Calculated properties

According to BEEF-vdW, the Mo$_4$Ta$_2$TiW$_2$(100) surface in C2/m, #12 (12.8 Å film) (remark: doubtful: it includes the strain energy of another functional's geometry) has an E$_{surf}$ of 3.2 J m-2.
According to LDA, the Ga$_6$Y(101) surface in P4/nbm, #125 (11.6 Å film) (remark: doubtful: it includes the strain energy of another functional's geometry) has an E$_{surf}$ of 1.1 J m-2.
At the HSE12s level, the HfN$_2$Ta(10$\bar{1}$0) surface in P$\bar{3}$m1, #164 (7.7 Å film) (remark: doubtful: it includes the strain energy of another functional's geometry) shows an E$_{surf}$ of 1.8 J m-2.
According to GGA-PBEsol, the AuC$_2$CuV$_4$(11$\bar{2}$0) surface in P$\bar{6}$m2, #187 (4.3 Å film) has an E$_{surf}$ of 2.8 J m-2.
At the LDA level, the ordered In$_{0.5}$Al$_{0.5}$Se(010) surface in C2/c, #15 (12.1 Å film) (remark: doubtful: it includes the strain energy of another functional's geometry) shows an E$_{surf}$ of 0.3 J m-2.
According to LDA, the In$_5$Sn$_6$(110) surface in C2/m, #12 (10.8 Å film) (remark: doubtful: it includes the strain energy of another functional's geometry) has an E$_{surf}$ of 0.5 J m-2.
According to GGA-PBEsol, the ordered Ga$_{0.8}$Al$_{0.2}$As$_{0.6}$Sb$_{0.4}$(11$\bar{2}$0) surface in R3m, #160 (6.2 Å film) has an E$_{surf}$ of 0.6 J m-2.
At the MACE-MPA-0 (machine-learned potential) level, the (100) surface of SrCaNb2O6 in I-42m (8.4 Å film) shows an E$_{surf}$ of 0.9 J m-2.
At the r²SCAN level, the Sn$_2$Ta(0001) surface in P6$_4$22, #181 (14.8 Å film) shows an E$_{surf}$ of 1.3 J m-2.
According to PET-OMat-S (machine-learned potential), the GaGe$_2$Na$_5$(100) surface in P2$_1$/m, #11 (11.1 Å film) has an E$_{surf}$ of 0.3 J m-2.
According to LDA, the (100) surface of Hf2WGa2 in P4/mbm (6.9 Å film) (remark: doubtful: it includes the strain energy of another functional's geometry) has an E$_{surf}$ of 2.6 J m-2.
At the r²SCAN+rVV10 level, the CuNiSi$_2$Zr(100) surface in I$\bar{4}$m2, #119 (5.6 Å film) shows an E$_{surf}$ of 2.5 J m-2.
According to HSE, the Mg$_3$SeTe$_2$(010) surface in Cc, #9 (13.3 Å film) has an E$_{surf}$ of 0.4 J m-2.
According to BEEF-vdW, the antifluorite dimagnesium carbide(111) surface (12.5 Å film) has an E$_{surf}$ of 0.9 J m-2.
According to sX-LDA, the CdF$_4$Rb$_2$(001) surface in I4/mmm, #139 (6.9 Å film) (remark: doubtful: it includes the strain energy of another functional's geometry) has an E$_{surf}$ of 0.3 J m-2.
At the PET-OMAD-S (machine-learned potential) level, the Cu$_2$Ru$_3$TaTi$_4$(11$\bar{2}$0) surface in R3m, #160 (4.3 Å film) shows an E$_{surf}$ of 1.9 J m-2.
According to r²SCAN, the (001) surface of Rh2In5 in C2/m (14.3 Å film) has an E$_{surf}$ of 1.0 J m-2.
According to GGA-PBEsol, the CaCoH$_6$Na(110) surface in F$\bar{4}$3m, #216 (4.9 Å film) has an E$_{surf}$ of 0.6 J m-2.
At the HSE level, the (11-20) surface of CoAg2Al2 in R3m (5.6 Å film) (remark: doubtful: it includes the strain energy of another functional's geometry) shows an E$_{surf}$ of 1.0 J m-2.
According to r²SCAN, the (110) surface of Ti2TaMn in P4/mmm (16.8 Å film) has an E$_{surf}$ of 2.4 J m-2.
According to r²SCAN+SOC, the AsCuSSi(11$\bar{2}$0) surface in R3m, #160 (3.8 Å film) (remark: doubtful: it includes the strain energy of another functional's geometry) has an E$_{surf}$ of 0.5 J m-2.
According to LDA+SOC, the Ir$_3$U(111) surface in Pm$\bar{3}$m, #221 (6.9 Å film) has an E$_{surf}$ of 2.6 J m-2.
At the GGA-PBEsol level, the AgAl$_3$Ge$_2$Sc$_3$(10$\bar{1}$0) surface in P$\bar{6}$2m, #189 (5.8 Å film) shows an E$_{surf}$ of 1.3 J m-2.
At the HISS+SOC level, the ordered GaAs$_{0.5}$Sb$_{0.5}$(100) surface in P2$_1$, #4 (11.4 Å film) (remark: doubtful: it includes the strain energy of another functional's geometry) shows an E$_{surf}$ of 0.1 J m-2.